DFT results

LAK on r2SCAN geometries gives an In atom (bonded to 5 O; 3.44 Å from the defect) at interstitial H (charge +1; as a hydroxyl; nearest metals Zn at 2.4 Å, Ga at 2.6 Å, Zn at 2.6 Å, Zn at 2.7 Å and In at 2.8 Å) in amorphous In-Ga-Zn oxide (In:Ga:Zn = 5:1:6) (remark: such values missed their lab check, which had only other elements; a learned potential made the glass) a quadrupole coupling constant C_Q of ¹¹⁵In of 133 MHz.